Calculated properties

crystal & space group & case & method & remark & density of states N(E) averaged over approximately E$_F$ ± 0.4 eV [states/eV per atom] \\
\hline
Si3C & P-4m2 & Ga substituting for Si (next to 2 C), under +1.2% of biaxial strain in the (001) plane, 1 in 24 & DFT-PBEsol & - & 0.177 \\
Al$_{12}$Nb & Im$\bar{3}$ & - & optB88-vdW & doubtful & 0.456 \\